DFT results

When orthorhombic Mg2Cd3S3Se2 (space group Imm2) is calculated with HISS, the theoretical VBM–CBM gap is 2.74 eV.
We ran GGA-PBEsol on the neutral point defect V(B) in rhombohedral SrInB2O6 (space group R-3) (cell size N_atoms = 40) and found that its N(E) within ~0.4 eV of E_F is 0.395 states/eV per atom.
We ran HSE on a (100) slab of orthorhombic BaCaCdPAs (space group Cmc21) (6.5-Å-thick slab) and found that its theoretical min. direct gap is 1.002 eV.
When a (100) slab of tetragonal Cu2InAlTe4 (space group I-4) (6.1-Å-thick slab) is calculated with r²SCAN, the valence band maximum below the vacuum level is 4.98 eV.
We ran HSE on spinel magnesium orthosilicate and found that its electron band mass is 0.39 m₀.
We ran r²SCAN on the (110) surface of YScAgCu (space group P4mm) (4.8 Å film) and found that its N(E) within ~0.2 eV of E_F is 1.010 states/eV per atom.
When MgAg2SiTeS3 (space group Cm) is calculated with GGA-PBEsol, the v_L (polycrystal) is 4.181 km s⁻¹, the transverse acoustic velocity v_T in polycrystalline form is 1.905 km s⁻¹ and the Debye temperature from elastic wave velocities is 224.8 K.
We ran MGGAC on orthorhombic In3Ga3S8 (space group Imm2) and found that its N(E) within ~0.4 eV of E_F is 0.270 states/eV per atom.
When the neutral point defect V(Hf) in monoclinic HfGe3O8 (space group P2/m) (cell size N_atoms = 48) is calculated with r²SCAN, the average outward displacement of the defect's nearest neighbors is 0.051 Å and the maximum host-atom displacement is 0.269 Å.
When the point defect W(Ta) in MAX-phase Ta2GaC (substitution level 1/16) is calculated with r²SCAN, the substitutional energy is 1.30 eV.
We ran PET-OMat-S (machine-learned potential) on the neutral point defect Bi(i) in rhombohedral TaBi6O12 (space group R-3) (38-atom cell, chemical potentials of the pure elements) and found that its ΔE_f is 0.83 eV.
When a (001) slab of monoclinic Y4PdNi (space group C2/c) (5.1-Å-thick slab) is calculated with GAM, the electron work function is 2.85 eV.
We ran GGA-PBEsol on a (11-20) slab of hexagonal Na2AgAuTe2 (space group P-6m2) (7.0-Å-thick slab) and found that its valence band maximum below the vacuum level is 4.96 eV.
When Zr6CN3 (space group C2) is calculated with HSE, the theoretical VBM–CBM gap is 0.00 eV.
We ran HSE on the point defect As(S) in orthorhombic Mg4STe3 (space group Pmn21) (substitution level 1/4) and found that its theoretical largest eigenvalue gap in the neighborhood of the Fermi level is 2.030 eV, its theoretical HOMO-LUMO gap is 1.028 eV, its M_tot per cell is 1 μB and its maximum local spin moment is 0.319 μB.
We ran r²SCAN on the neutral point defect V(C) (next to 6 Ti) in rhombohedral Ti2W2C3 (space group R3m) (cell size N_atoms = 28) and found that its average outward displacement of the defect's nearest neighbors is 0.072 Å and its maximum host-atom displacement is 0.215 Å.
When the neutral point defect Ca(Mg) in tetragonal CaMg2Cu4 (space group I4/mmm) (28-atom cell, chemical potentials of the pure elements) is calculated with rVV10 (remark: doubtful: it includes the strain energy of another functional's geometry), the ΔE_f is 0.80 eV.
We ran DFT-LDA on a free-standing 2D crystal of alpha-zirconium diiodide (layer number N = 1) and found that its electron band mass is 0.58 m₀.
We ran HSE on trigonal K2BaMnV2O8 (space group P-3m1) and found that its theoretical largest eigenvalue gap in the neighborhood of the Fermi level is 4.259 eV, its theoretical HOMO-LUMO gap is 4.259 eV and its maximum local spin moment is 4.440 μB.
We ran HSE on the (010) surface of TiNbMoCo (space group Imm2) (6.4 Å film) (remark: doubtful: it includes the strain energy of another functional's geometry) and found that its specific surface energy is 2.56 J/m2.
We ran PET-MAD-S 1.6 (machine-learned potential) on tetragonal In3BiTe4 (space group I4/mmm) and found that its bulk modulus B_0 is 38 GPa.
We ran SevenNet-0 (machine-learned potential) on the (11-20) surface of Y2CS (space group P63/mmc) (5.5 Å film) and found that its specific surface energy is 1.44 J/m2.
When the neutral point defect Cd(Zn) (site 2 of 3) in triclinic CdZn3Te4 (space group P1) (32-atom cell, chemical potentials of the pure elements) is calculated with GGA-PBEsol, the ΔE_f is 0.04 eV.
When the neutral point defect V(Ge) in orthorhombic Si4C3Ge (space group Pmn21) (32-atom cell, chemical potentials of the pure elements) is calculated with HSE (remark: doubtful: it includes the strain energy of another functional's geometry), the ΔE_f is 0.47 eV.
We ran vdW-DF on rhombohedral vanadium sesquioxide (V2O3) (space group R-3) and found that its N(E) within ~0.2 eV of E_F is 0.690 states/eV per atom, its spin polarization near the Fermi level is 17.46 % and its maximum local spin moment is 1.538 μB. In the lab, V2O3 (monoclinic, C2/c) shows an ordered moment of 1.2 μB (for V, neutron diffraction).
When the point defect As(Te) in orthorhombic Cu2ZnSiS2Te2 (space group Fmm2) (substitution level 1/8) is calculated with HSE, the theoretical largest eigenvalue gap in the neighborhood of the Fermi level is 0.788 eV and the theoretical HOMO-LUMO gap is 0.000 eV.
When a (100) slab of tetragonal U2Ir2Sn (space group P4/mbm) (3.8-Å-thick slab) is calculated with GGA-PBEsol, the specific surface energy is 1.89 J/m2.
When the point defect Cd(Zn) in tetragonal La2FeZnC (space group P4/mmm) (substitution level 1/6) is calculated with r²SCAN, the spin polarization near the Fermi level is -11.72 %, the M_tot per cell is 4.942 μB and the maximum local spin moment is 1.679 μB.
We ran r²SCAN on Ag substituting for Pt (site 2 of 4) in Ti2Pt9Pd (space group P4/mmm) (1 in 18) and found that its N(E) within ~0.4 eV of E_F is 0.653 states/eV per atom.
We ran HSE on the neutral point defect V(F) in cubic rhodium trifluoride (RhF3) (space group Fd-3m) (cell size N_atoms = 32) and found that its theoretical largest eigenvalue gap in the neighborhood of the Fermi level is 0.850 eV, its M_tot per cell is 1 μB and its maximum local spin moment is 0.377 μB.
When the point defect Cr(As) in famatinite-type Cu3AsSe4 (substitution level 1/4) is calculated with optB88-vdW, the N(E) within ~0.4 eV of E_F is 0.468 states/eV per atom, the spin polarization near the Fermi level is 6.86 %, the M_tot per cell is 1.893 μB and the maximum local spin moment is 2.541 μB.
We ran r2SCAN+D3(BJ) on a sheet of ZrPtSSe3 (space group Pm) (1 layer) and found that its cleavage energy E_cl is 0.41 J/m2.